At the DFT (PBE) level, monoclinic Bi2CS (Cm) shows a mean distance from the S site to its 6 nearest neighbours of 2.983 Å. At the r2SCAN meta-GGA level, monoclinic SnGe3S4 (C2/m) shows a mean distance from the S site to its 6 nearest neighbours of 2.767 Å. According to DFT (PBEsol), monoclinic NaTlSb2S4 (C2/m) has a mean distance from the S site to its 6 nearest neighbours of 2.885 Å. At the DFT (PBE) level, monoclinic Ga6SbPS4 (C2/m) shows a mean distance from the S site to its 6 nearest neighbours of 2.693 Å. According to DFT (PBE), monoclinic Ca4CSI2 (C2/m) has a mean distance from the S site to its 6 nearest neighbours of 2.871 Å.